Computed values

orthorhombic Y2TaNbO8 in Immm; PBE; ΔHf -3.09 eV per atom
Mg4H2O5 in P-3m1, +0.5% uniaxial strain along [1-100]; PBE+D3(BJ); unit-cell parameter a 3.039 Å; length of lattice vector c 11.91 Å; calculated density 3.133 g/cm^3; avg. NN distance rNN 1.694 Å; shortest bond length from Mg to its first coordination sphere 2.048 Å; longest Mg–neighbour distance in the first coordination sphere 2.140 Å
tetragonal SrCuHfO4 in I4mm; PBEsol; unit-cell parameter a 3.756 Å; length of lattice vector c 12.05 Å; calculated density 7.691 g/cm^3; avg. NN distance rNN 2.046 Å; shortest bond length from O to its first coordination sphere 1.878 Å; longest O–neighbour distance in the first coordination sphere 2.089 Å
Pt2MnSe3 in P-3m1; PET-OMat-S (machine-learned potential) (remark: without LO-TO splitting); ω_max(Γ) 235 cm-1
tetragonal BaLaGaO4 in I4mm, uniaxial strain ∥ [001]: -1.5%; PBE (remark: doubtful); longest O–neighbour distance in the first coordination sphere 2.421 Å
TiS2, sheet; r2SCAN; ionization potential 6.12 eV
InGaSeTe in R3m; PET-OMAD-S+D3(BJ) (machine-learned potential); cell volume per atom 27.6 Å³ per atom
trigonal Zr2Nb4C3N3 in P3m1; LDA; DOS near EF (about ±0.4 eV) 0.288 states/eV per atom
monoclinic TaNb5N6 in C2/m; PBE; ΔHf -1.08 eV per atom
Mn3ZnTe4 in P-43m, on the lattice of ZnCd3Te4; PBEsol; DOS near EF (about ±0.2 eV) 0.092 states/eV per atom; spin polarization around the Fermi energy 7.85 %; maximum local spin moment 4.222 μ_B
Cs2NaSbCl6 double perovskite; PBE; harmonic average of the effective mass of holes over crystal directions 2.305 m_0
rhombohedral MgPbN2 in R-3m; PBE; cell volume per atom 12.7 Å³ per atom
orthorhombic MnGe3S2Se2 in Imm2, ε_biax = +3% in the (001) plane; PBE; net magnetic moment μ 0.62 μB/atom
Hf5Mn2Bi in I4/mcm; PBE; net magnetic moment μ 0.14 μB/atom
orthorhombic Ru3Co in Cmmm; LDA; calculated density 11.70 g/cm^3; avg. NN distance rNN 2.509 Å; unit-cell parameter a 2.681 Å; lattice constant b 4.406 Å; length of lattice vector c 8.704 Å; mean distance between the ruthenium site and the 8 closest atoms 2.579 Å
CuInF4 in R-3m; revTPSS (remark: doubtful); DOS near EF (about ±0.2 eV) 0.348 states/eV per atom; spin polarization around the Fermi energy -80.57 %